First-principles data

The (010) surface of TlGaO2 in Ima2 (8.0 Å film) was studied in DFT (r2SCAN), where its surface energy equals 0.86 J/m².

NaSc2BiO6 in R3 was studied in r2SCAN0, where its computed gap between filled and empty levels equals 4.284 eV.

TiNi2Si6 in P-3m1 was studied in DFT (r2SCAN), where its density of states within about 0.2 eV of the Fermi level equals 0.359 states/eV per atom.

Within DFT (r2SCAN), a neutral Zr vacancy (site 4 of 4) in Zr4VC2N3 in Imm2 (30-atom cell) is found to have a density of states within about 0.4 eV of the Fermi level of 0.313 states/eV per atom.